Computed values

HSE06 hybrid DFT predicts that monoclinic Cu$_3$K$_2$CsC$_6$ [C2/m, no. 12] has a density of 2.589 g/cm³, an average distance from each atom to its closest neighbor of 1.871 Å, an a-axis lattice constant of 11.70 Å, a b-axis lattice constant of 6.451 Å, a lattice parameter c of 8.094 Å and a cell angle beta (conventional cell) of 95.51 °. DFT (PBEsol) gives hexagonal In$_3$Sc$_5$ [P6$_3$/mcm, no. 193] a density of 5.121 g/cm³, an average distance from each atom to its closest neighbor of 2.952 Å, an a-axis lattice constant of 8.441 Å, a lattice parameter c of 5.984 Å and a min. NN distance for In of 2.943 Å. r2SCAN meta-GGA predicts that monoclinic Nb$_7$Ta$_2$ [C2/m, no. 12] (at 8 GPa) has a density of 10.79 g/cm³, an average distance from each atom to its closest neighbor of 2.794 Å, a distance from niobium to the closest atom in its first coordination shell of 2.780 Å, a longest center-to-vertex distance in the Nb coordination polyhedron of 3.311 Å and a dilatation ΔV/V of -4.026 %. r2SCAN meta-GGA predicts that Au2AgSn4 [R-3m] has a density of 9.639 g/cm³, an average distance from each atom to its closest neighbor of 2.827 Å, an a-axis lattice constant of 4.549 Å, a lattice parameter c of 28.16 Å and a mean Au-site bond distance (CN = 8) of 2.877 Å. DFT (PBEsol) gives TaNbMn [Imma] (spins alternating (100) planes) a density of 11.79 g/cm³ and an average distance from each atom to its closest neighbor of 2.607 Å. r2SCAN meta-GGA gives HfZr3Se8 [P-4m2] a density of 6.246 g/cm³, an average distance from each atom to its closest neighbor of 2.671 Å, an a-axis lattice constant of 4.623 Å, a lattice parameter c of 13.48 Å and a mean Se-site bond distance (CN = 2) of 2.671 Å. DFT (PBEsol) gives cubic Al$_4$Co$_8$Nb$_3$Hf [Pm-3m, no. 221] a density of 8.351 g/cm³, an average distance from each atom to its closest neighbor of 2.537 Å, an a-axis lattice constant of 5.907 Å and a mean Hf-site bond distance (CN = 8) of 2.599 Å. r2SCAN meta-GGA predicts that orthorhombic V$_3$Sn$_3$C$_4$Ge$_2$ [Pmm2, no. 25] has a density of 5.701 g/cm³, an average distance from each atom to its closest neighbor of 2.185 Å, an a-axis lattice constant of 3.290 Å, a b-axis lattice constant of 3.363 Å, a lattice parameter c of 18.48 Å and an avg. 1NN shell distance (V site) of 1.954 Å. r2SCAN meta-GGA gives rhombohedral ordered SnSe$_{0.6}$Te$_{0.4}$ [R-3m, no. 166] a density of 6.177 g/cm³, an average distance from each atom to its closest neighbor of 3.052 Å, an a-axis lattice constant of 4.359 Å, a lattice parameter c of 53.21 Å and a mean Sn-site bond distance (CN = 6) of 3.080 Å. r2SCAN meta-GGA gives cubic Au$_3$V [Pm-3m, no. 221] a density of 15.59 g/cm³, an average distance from each atom to its closest neighbor of 2.891 Å, an a-axis lattice constant of 4.089 Å and a mean Au-site bond distance (CN = 12) of 2.891 Å. HSE06+D3 predicts that monoclinic ordered Al$_{0.5}$Ga$_{0.5}$S [Cm, no. 8] has a density of 3.015 g/cm³, an average distance from each atom to its closest neighbor of 2.299 Å, an a-axis lattice constant of 6.201 Å, a b-axis lattice constant of 10.74 Å, a lattice parameter c of 8.241 Å and a cell angle beta (conventional cell) of 104.5 °. r2SCAN meta-GGA gives Ca5In [C2/m] a density of 2.325 g/cm³, an average distance from each atom to its closest neighbor of 3.416 Å, an a-axis lattice constant of 13.56 Å, a b-axis lattice constant of 4.176 Å, a lattice parameter c of 8.388 Å and a cell angle beta (conventional cell) of 108.6 °.